With r2SCAN, we obtain for neutral interstitial hydrogen (H(i)) in anti-rutile NTi2 (24-atom supercell) a maximum displacement of a host atom from its unrelaxed position of 0.024 Å.
Calculations on vanadium on the aluminum site in B3 AlSb (on 1 of 16 sublattice sites) with DD-RSH-CAM yield a calculated max. energy gap near EF of 1.460 eV, a calculated HOMO-LUMO energy gap ΔEHL of 1.460 eV, a total magnetic moment per cell of 2 μ_B and a largest atomic spin magnetic moment of 2.321 μ_B. In experiments on undoped AlSb (sphalerite, F-43m), the band gap is 1.58 eV (300 K, indirect).
With PBEsol, we obtain for Ba2GaInO5 [Ima2] (remark: doubtful) a reciprocal of the direction-averaged inverse hole effective mass of 0.703 mₑ.
Calculations on iron on the tin site (Fe(Sn)) in fluorite-type PtSn2 (on 1 of 16 sublattice sites) with LDA yield an electronic density of states near the Fermi level (within about 0.4 eV) of 0.444 states/eV per atom, a spin polarization near the Fermi level of -19.64 %, a total magnetic moment per cell of 3.497 μ_B and a largest atomic spin magnetic moment of 3.108 μ_B.
Calculations on Nb2VCr21 [C2/m] with HSEsol yield a calculated VBM–CBM gap of 0.00 eV.
With EAM (force field), we obtain for the (11-20) facet of AlCuTi [P-6m2] (6.3 Å thin film) a surface energy per unit area of 1.26 J/m2.
With r2SCAN, we obtain for Si substituting for Te in wurtzite MgTe [P63mc] (1 in 18) a total magnetic moment per cell of 2 μ_B and a largest atomic spin magnetic moment of 0.754 μ_B.
Calculations on calcium on the barium site (Ca(Ba)) in BaLaZn4 [P6/mmm] (11.1% Ca doping) with HSE06 yield an electronic density of states near the Fermi level (within about 0.4 eV) of 0.599 states/eV per atom.
With HISS, we obtain for the (110) facet of HfS [I41md] (13.1 Å thin film) (remark: doubtful: it includes the strain energy of another functional's geometry) a surface energy per unit area of 1.80 J/m2.
Calculations on the (11-20) surface of SrAuBi [P63mc] (7.2 Å film) with mTASK yield an E_vac − E_VBM of 3.19 eV.
Calculations on the (11-20) facet of MgS2Sc [R-3m] (10.8 Å thin film) with mBEEF (remark: doubtful: it includes the strain energy of another functional's geometry) yield a surface energy per unit area of 0.97 J/m2.
Calculations on the (11-20) facet of BaLaTe2 [R-3m] (7.0 Å thin film) with r2SCAN yield a surface energy per unit area of 0.64 J/m2.